Computed values

[r2SCAN+rVV10] hydroxylated hexagonal La2O3(0001), with 10.0 OH per nm², F atom (in ClF, which has no bond to the surface; bonded to Cl) of reacted ClF3 (split into ClF2 (on La) and F (on La)), coverage 0.83 per nm² (remark: one of several forms of this termination; the surface is metastable, as it has a lower form; other products may be lower): internuclear distance of the fluorine-chlorine bond = 1.74 angstrom, z coordinate relative to the highest non-hydrogen atom of the slab without adsorbate = 2.1 angstrom